Simulation summary

formula	case	method	remark	ΔBE(Al 2p3/2) vs. the substrate peak [eV]
bare NiAl(110) surface	surface Al atom (bonded to 6 Ni and 4 Al, and to N of the adsorbate; 0.1 Å above the adsorbate-free surface's top heavy atom) beside intact adsorbed N2O, areal coverage of 1.08 per square nanometer	PBEsol ΔSCF on r²SCAN+rVV10 geometries	its lab check passed, but had no case like this; at best metastable, as a reacted form is lower	0.26